Calculated properties

- hydroxylated monoclinic HfO2(-111), with 2.3 terminal OH and 2.3 bridging OH per nm², bis(ethylcyclopentadienyl)ruthenium adsorbed on a full inhibitor layer of aniline (bound by aniline + OH* → C6H6N* + H2O; 4.6 per nm²), 1.31 nm² cell, gas at 10 Pa: transition-state theory on r²SCAN+rVV10 (remark: not checked against measurements; with estimated vibrations) log10 θeq of the intact molecule at 250 °C, neglecting reactions -9.1